Calculated properties

- TiTa₃ (space group P4/mmm): DFT-r2SCAN density of states within about 0.2 eV of the Fermi level 1.560 states/eV per atom, mean Fermi velocity 4.194 10⁵ m/s, Drude plasma energy (mean over directions) 7.358 eV, Drude plasma energy (in the basal plane) 7.136 eV, Drude plasma energy (along c) 7.784 eV, resistivity times mean free path, ρλ (mean over directions) 4.664 10⁻¹⁶ Ω m²
- La₂PdCuGe₂ (space group P6̄m2): HISS density of states within about 0.2 eV of the Fermi level 0.320 states/eV per atom
- Mg2Hf3Cu (space group P4/mmm): DFT-HSE06 density of states within about 0.2 eV of the Fermi level 0.805 states/eV per atom
- LaRuGa₅ (space group P4/mmm): DFT-PBEsol (remark: doubtful) density of states within about 0.2 eV of the Fermi level 0.349 states/eV per atom